Simulation summary

crystal & system & theory & remark & NQCC C_Q for ¹⁷O [MHz] \\
\hline
amorphous In-Zn-O with In:Zn = 1:2 & O atom (bonded to 2 In and 2 Zn; 3.34 Å from the defect) at an O vacancy (charge +2; the missing O was bonded to 2 In and 2 Zn; nearest metals Zn at 1.7 Å, In at 2.2 Å, In at 2.3 Å, Zn at 2.9 Å and Zn at 3.2 Å) & LAK on r²SCAN geometries & such values missed their lab check; a learned potential made the glass & 1.69 \\
amorphous In-Ga-Zn oxide (In:Ga:Zn = 10:1:1) & O atom (bonded to 3 In and 1 Zn; 3.37 Å from the defect) at an O vacancy (charge 0; the missing O was bonded to 3 In and 1 Zn; nearest metals In at 2.1 Å, In at 2.1 Å, Zn at 2.6 Å, In at 2.9 Å and Zn at 3.7 Å) & LAK on r²SCAN geometries & such values missed their lab check; a learned potential made the glass & 2.79 \\